- Ag2In2SeS3 (space group C2), (001) surface, ending in Ag over Se, from the bulk band edges: r2SCAN+rVV10 electron affinity 4.97 eV
- Zn2Ge2AsP3 (space group C2), (001) surface, ending in half a plane of As over Zn, from the bulk band edges: HSE06 hybrid DFT electron affinity 3.13 eV
- monoclinic BiBa2SbO6 (31-1) surface, terminated by O over O and O, from the bulk band edges: r2SCAN meta-GGA electron affinity 2.86 eV
- 10H-zinc monosulfide (11-20) surface, terminated by ZnS over ZnS, from the bulk band edges: r2SCAN meta-GGA electron affinity 3.61 eV [measured: ZnS (phase not stated): electron affinity 3.9 eV (300 K)]
- Cs6GaSb3 (cesium gallium antimonide) (space group P21/m), (10-1) facet, terminated by Cs over 2 Cs, Sb, Cs and 2 Sb, from the bulk band edges: r2SCAN+rVV10 electron affinity 0.89 eV
- LiMg4Os2H13 (lithium magnesium osmium hydride) (space group P63/mmc), (10-11) facet, terminated by MgH over MgH3, from the bulk band edges: HSE06 hybrid DFT electron affinity 1.23 eV
- RbNaLi6Si2O8 (space group C2/m), (001) surface, ending in Rb over 2 O, from the bulk band edges: r2SCAN meta-GGA electron affinity -1.47 eV
- LaIr3Si7 (space group R-3c), (10-11) surface, ending in Si over IrSi, from the bulk band edges: r2SCAN meta-GGA electron affinity 4.04 eV
- Ti2Cu2Nd2Ba2O11 (112) surface (space group P4/mmm), terminated by Cu over O (out of TiO2), a half layer of Ba2O2, 2 O, TiO (out of TiO2) and Nd2O, from the bulk band edges: r2SCAN meta-GGA (remark: 4f levels left out) electron affinity 4.18 eV
- gallium(II) oxide (GaO) (space group Imm2), (010) facet, terminated by Ga over 2 O, from the bulk band edges: HSE06 hybrid DFT electron affinity 3.83 eV
- Cd4Te2SeS (110) surface (space group I-42m), terminated by Cd2Te2 over Cd2SeS, from the bulk band edges: r2SCAN+rVV10 electron affinity 4.87 eV
- trirutile cobalt(II) antimonate (100) surface, terminated by 3 O over CoSb2, from the bulk band edges: r2SCAN+U electron affinity 6.72 eV
- Sn5Zn2Hg3Cu10S20 (20-1) surface (space group C2), terminated by S (out of CuS2) over Zn, S, Cu, S, Sn, CuS2, Hg, CuS2, Sn, S, Cu, S, Zn, CuS2 and Sn, from the bulk band edges: HSE06 hybrid DFT electron affinity 5.19 eV
- Ba6TeSe2S3 (11-2) surface (space group C2/m), terminated by Ba over Ba4TeSe2S3, from the bulk band edges: HSE06 hybrid DFT electron affinity 2.11 eV
- K3AuO (space group Pm-3m), (210) surface, ending in half a plane of KAu over K2O, from the bulk band edges: r2SCAN+rVV10 electron affinity 1.95 eV
- Rh2O3(II)-type diiron trioxide (101) surface, terminated by O over Fe, from the bulk band edges: r2SCAN+U electron affinity 4.36 eV [measured: Fe2O3 (α, R-3c): electron affinity 4.5 eV]